Formula, Symmetry, Functional, Result
Fe3Co, I4/mmm, r2SCAN meta-GGA, enthalpy of formation -0.12 eV/atom
MgHf4SnC2, "P-6m2, hexagonal", r2SCAN meta-GGA, electric field gradient (EFG) Vzz at magnesium nuclei -2.55 ×10²¹ V/m²; Mg quadrupolar asymmetry parameter ηQ 0.00; abs(CQ) for Mg 12.3 MHz; highest Mg NQR frequency 3.68 MHz; electric field gradient (EFG) Vzz at tin nuclei -30.0 ×10²¹ V/m²; Sn quadrupolar asymmetry parameter ηQ 0.00
K4Tb3TmSe8, "R-3m, rhombohedral", r2SCAN+rVV10, atomic volume 28.4 A^3/atom
trirutile LiV2F6, -, r2SCAN+U, V 3d electron count per atom (filled states) 3.1; centre of gravity of the occupied V 3d states with respect to the Fermi energy -2.26 eV; F 2p electron count per atom (filled states) 5.7; centre of gravity of the occupied F 2p states with respect to the Fermi energy -6.44 eV
LiAc(CO3)2, "C2/c, monoclinic", r2SCAN + spin-orbit coupling, hole-band spin splitting 0.00 meV; k-linear spin-splitting coefficient of the valence band 0.00 eV Å; conduction band spin-splitting energy 0.00 meV; CB spin-splitting coefficient α 0.00 eV Å
Sr3B2S6, "C2/c, monoclinic", HSE06 hybrid DFT, calculated electronic band gap 3.29 eV
ZnFe2(SeO3)4, "Pc, monoclinic", r2SCAN+U shifted to the HSE06 gap, refractive index at 26° from [001] at a wavelength of 589 nm 2.00; refractive index along the b axis at 589 nm 2.01; principal refractive index at 589 nm (23° from a) 2.04
La2Zn5Si3, "P4mm, tetragonal", r2SCAN meta-GGA, mean interband ε″ (800–2500 nm) 38